Simulation summary

Compound; Symmetry; Functional; ΔE_f [eV per atom]
NaBe4P3; P4/mmm, #123; r²SCAN+rVV10; -0.4